Computed values

We ran DFT-PBEsol on a neutral F vacancy (V_F) (site 2 of 2) in AuBa₂Te₂F₂ [P4̄m2] (28-atom cell, from the pure elements) and found that its defect formation enthalpy ΔH$_f$ is 4.6 eV.
We ran BEEF-vdW on a neutral Ar interstitial defect in Sc$_2$AsSe [No. 123] (32 atoms per supercell, pure elements as reference) (remark: doubtful: it includes the strain energy of another functional's geometry) and found that its defect formation enthalpy ΔH$_f$ is 8.1 eV.
When a neutral Sn vacancy defect (6-fold site) in Sn$_2$Ge$_3$SiN$_8$ [No. 160] (28 atoms per supercell, pure elements as reference) is calculated with DFT-PBEsol, the defect formation enthalpy ΔH$_f$ is 6.9 eV.
When a neutral O vacancy (site 3 of 4) in Ag3AsO4 [P-1] (32-atom cell, from the pure elements) is calculated with DFT-r2SCAN, the defect formation enthalpy ΔH$_f$ is 1.8 eV.